| compound | space group | case | theory | remark | result | experiment |
|---|---|---|---|---|---|---|
| NbWAl₁₀ intermetallic | P312, #149 | cadmium substituting for aluminum (site 1 of 5), dopant: Cd, 10% | DFT (r2SCAN) | - | density of states within about 0.4 eV of the Fermi energy 0.434 states/eV per atom | - |
| Cs2ZrI6 | Fm-3m | (111) surface, 13.3 Å film | SCAN | - | theoretical E_g 2.2 eV | - |
| CrTaO4 | Cmmm | (010) surface, 13.1 Å film | DFT (PBEsol) | - | surface energy 0.7 J/m^2 | - |
| low cristobalite (silicon(IV) oxide) | - | (001)-oriented surface, film 7.0 angstroms in thickness | DFT (PBE) | - | conduction band minimum below the vacuum level 4.6 eV | SiO2 (phase not stated): electron affinity = 0.9 eV |
| Al₆Te₂SSe₃ | - | antimony substituting for selenium (site 2 of 2) in a sheet, sublattice concentration 1/9 | DFT (PBEsol) | - | total spin magnetic moment of the cell 1 μ_B; maximum local spin moment 0.190 μ_B | - |
| Nb₂W₅ intermetallic | C2/m, #12 | (001)-oriented surface, film 10.5 angstroms in thickness | DFT (PBEsol) | - | mean nearest-neighbor separation 2.654 Å; film thickness measured between the outermost atomic centers 9.261 Å; shortest nearest-neighbor distance 2.527 Å | - |
| Sn2SiC | R3m | (11-20) surface, 5.8 Å film | DFT (r2SCAN) | - | surface energy 0.8 J/m^2 | - |
| AuSn₂ intermetallic | Fm3̄m, #225 | neutral tin monovacancy, 24-site supercell, μ_Sn at the Sn-rich limit | DFT (PBEsol) | - | E_f 0.2 eV | - |
| PtNiAl₂ intermetallic | Pmn2₁, #31 | (100)-oriented surface, film 8.2 angstroms in thickness | DFT (PBEsol) | - | mean nearest-neighbor separation 2.465 Å; film thickness measured between the outermost atomic centers 6.183 Å; shortest nearest-neighbor distance 2.421 Å | - |
| Cu2Sb-type manganese aluminum germanide | - | (001)-oriented surface, film 5.8 angstroms in thickness | PET-OMat-S (machine-learned potential) | - | surface energy 1.1 J/m^2 | - |
| YGa₂ intermetallic | P6/mmm, #191 | (112̄0)-oriented surface, film 6.4 angstroms in thickness | DFT (PBE) | - | vacuum work function 4.2 eV | - |
| GaAl₂Sb₃ (gallium aluminum antimonide) | P3m1, #156 | (112̄0)-oriented surface, film 8.8 angstroms in thickness | DFT (PBEsol) | - | conduction band minimum below the vacuum level 3.9 eV | - |
| ilmenite-type zinc tin trioxide | R3̄, #148 | (0001)-oriented surface, film 14.3 angstroms in thickness | DFT (PBE) | - | conduction band minimum below the vacuum level 5.2 eV | - |
| GaAlSb2 | P3m1 | (11-20) surface, 11.0 Å film | DFT (PBEsol) | doubtful: it includes the strain energy of another functional's geometry | surface energy 0.5 J/m^2 | - |
| diantimony tritelluride (Sb₂Te₃) | R3̄m, #166 | 2D sheet, 2 monolayers | PBE+D3(BJ) | - | cleaving energy 0.5 J/m^2 | - |
| ordered Ge₀.₅Si₂.₅N₄ | Pm, #6 | neutral silicon monovacancy (site 1 of 5), 28-atom supercell, referenced to the pure elements | DFT (PBE) | - | E_f 11.2 eV | - |
| molybdenum(IV) telluride (MoTe₂) | - | 2D sheet | revPBE | - | vacuum work function 4.3 eV | - |
| InAs | - | (10-10) film, about 8 Å thick | MS2 | - | conduction band minimum below the vacuum level 4.1 eV | - |
| CaCu5-type SrPt₅ | - | - | DFT (PBEsol) | - | lattice parameter a 5.407 Å; length of lattice vector c 4.348 Å; mass density 16.04 g/cm^3; mean nearest-neighbor separation 2.750 Å; avg. distance from Pt to its 6 NNs 2.682 Å | a = 5.397, c = 4.364 Å (Cu5Ca type, X-ray diffraction), density = 16.14 g/cm³ (Cu5Ca type) |
| MgCu₂ZrC₂ (magnesium copper zirconium carbide) | P4/mmm, #123 | neutral copper monovacancy, 24 atoms per supercell | DFT (PBE) | - | density of states within about 0.4 eV of the Fermi energy 0.477 states/eV per atom | - |
| In₆GaAs₇ (indium gallium arsenide) | P1, #1 | neutral gallium self-interstitial, 28 atoms per supercell | DFT (PBEsol) | - | maximum change in position of a host atom 0.113 Å | - |
| ordered Ba₀.₅Sr₀.₅F₂ | R3̄m, #166 | (112̄0)-oriented surface, film 8.6 angstroms in thickness | DFT (PBEsol) | - | E_vac − E_VBM 6.5 eV | - |
| stolzite (lead tungsten oxide) | - | (001)-oriented surface, film 6.1 angstroms in thickness | DFT (PBE) | - | mean nearest-neighbor separation 1.926 Å; film thickness measured between the outermost atomic centers 4.787 Å; shortest nearest-neighbor distance 1.766 Å | - |
| Mo2SeS3 | Cm | sheet, 1 layer | PBE0@PBE | doubtful | conduction band minimum below the vacuum level 3.1 eV | - |